Q: What does vdW-DF-C09 give for the (010) surface of Na2CrF4 (space group P21/c) (4.7 Å film)?
A: The electron affinity is 1.6 eV.

Task: estimate the r2SCAN result for the (010) surface plane of orthorhombic Mo11Ti (space group Cmmm) (13.2 Å thin film).
Answer: surface energy 3.0 J/m²

Q: What does HSE06 give for the (11-20) surface plane of layered hexagonal MoMgN2 (4.3 Å thin film) (remark: doubtful: it includes the strain energy of another functional's geometry)?
A: The surface energy is 3.2 J/m².

Task: estimate the HLE17 result for Sn_Al (next to 2 As and 2 P) in monoclinic Al2Ga4P3As3 (space group Pm) (1-in-4 replacement).
Answer: theoretical widest gap near the Fermi level 1.071 eV and theoretical gap between filled and empty levels 0.000 eV

Task: estimate the HISS result for the (101) surface plane of α-cristobalite germanium(IV) oxide (12.3 Å thin film) (remark: doubtful: it includes the strain energy of another functional's geometry).
Answer: surface energy 1.0 J/m²

Task: estimate the HISS+SOC result for the (110) surface of TaRu3Al2 (space group P4/mmm) (4.3 Å film) (remark: doubtful: it includes the strain energy of another functional's geometry).
Answer: surface energy 3.0 J/m²

Task: estimate the LDA result for Cu_i⁰ in rhombohedral SnCdPb2Se4 (space group R-3m) (32-atom simulation cell).
Answer: theoretical gap between filled and empty levels 0.000 eV

Q: What does r2SCAN give for Pt_Ni in cubic Ni2Sc2O7 (space group Fd-3m) (1-in-8 replacement)?
A: The substitution energy is 0.8 eV.